Calculated properties

crystal  space group  case  method  result
SiN2  Pa-3  Cr on Si's site  the study of a defect (r²SCAN, against HSE06's band edges)  defect formation energy E_f (EF at midgap, most favorable chemical potentials) -0.70 eV
MgIn2GeN4  Pc  -  r²SCAN  ΔHf -0.40 eV per atom
LiBi3Si2O9  P21/c  (021) surface  r²SCAN  specific surface energy 0.40 J m⁻²
Na2Sn3O7  Pnma  -  HSE06  calculated direct gap Eg^dir 3.67 eV; calculated band gap with SOC 3.67 eV
In5As3Se3  Cm  -  HSE06  calculated energy band gap 1.00 eV
Mg32WPt16Sn15  Fmm2  -  r²SCAN  ΔHf -0.55 eV per atom
Zr10Al3Sb3  P-62m  -  r²SCAN+rVV10  degree of elongation of the equilibrium particle shape 1; Wulff shape flatness 1.09; surface area fraction of the dominant form on the equilibrium crystal shape 33 %; area-averaged γ of the equilibrium crystal shape (ECS) 1.87 J m⁻²; nanoparticle formation energy (size 5 nm) -0.348 eV per atom; sphericity of the Wulff shape 0.97
Nb2Cr2C3  Cmcm  -  r²SCAN  bulk elastic modulus 217 GPa
monoclinic lanthanum orthovanadate  -  (001) face  r²SCAN+rVV10  EA (semi-local DFT) 3.87 eV; semilocal ionisation potential IP = E_vac − EV 7.80 eV
LaTi2Ir2  I4/mmm  -  r²SCAN  volumetric mass density 10.26 g/cc; formation energy with respect to competing phases -53 meV/atom; crystal binding energy relative to isolated atoms 6.39 eV per atom; DOS at the Fermi level 0.96 per eV per atom
B20 ruthenium monosilicide  -  Ru-site Rh (Rh(Ru))  r²SCAN, against HSE06's band edges  defect donor level below the conduction band edge 0.15 eV; deepest defect level measured from the nearest band edge 0.15 eV
Fe3Ni13  P-6m2  -  r²SCAN  rms group velocity of electrons at the Fermi energy 4.30 10⁵ m/s; unscreened plasma frequency along a 5.82 eV; plasma frequency for light polarized along b 5.82 eV; plasma frequency ωp along c 5.45 eV
Na2NbI6  R-3  (01-15) surface  r²SCAN+rVV10  specific surface energy 0.18 J m⁻²
Hf3S2  I4/mmm  -  r²SCAN+D4  average volume per atom 18.6 A^3/atom
Ba3Sc2O6  I4/mmm  -  HSE06  calculated direct gap Eg^dir 3.43 eV
Dy2Cu2Sn  Cmmm  -  r²SCAN  average volume per atom 20.9 A^3/atom